First-principles data

r2SCAN+rVV10 run on hydroxylated wurtzite ZnO(0001), with 5.6 bridging OH per nm², surface Zn atom (bonded to 3 O, and to Cl of the adsorbate; 1.4 Å below the adsorbate-free surface's top heavy atom) beside intact adsorbed MoO2Cl2, coverage 0.92 per nm² (remark: the slab has an unscreened polarization field; partly dissociated, with a bond stretched by over 18%; a bond of the surface opens) finished: shortest Zn–O bond = 1.95 angstrom, Zn-O bond length (max) = 1.96 angstrom, surface–adsorbate Zn–Cl bond length = 2.42 angstrom